Task: estimate the PBE result for Ir<sub>3</sub>Ru [Pm-3m, cubic].
Answer: ρ 19.68 g/cm^3, signed distance to the hull of all other phases (positive above) -18 meV atom⁻¹, energy of cohesion 7.23 eV per atom and DOS at E<sub>F</sub> 0.90 per eV per atom

Task: estimate the r2SCAN result for Cu<sub>2</sub>SrO<sub>3</sub> [Cmmm, orthorhombic].
Answer: ρ 5.51 g/cm^3, signed distance to the hull of all other phases (positive above) 0 meV atom⁻¹ and energy of cohesion 4.56 eV per atom